Calculated properties

Formula  Symmetry  System  Theory  Shortest Au–Ge bond length, q = +1 [Å]
Ge4 S1 Se3  P-1  interstitial Au (Au_i), ordered alloy  HSE06  2.40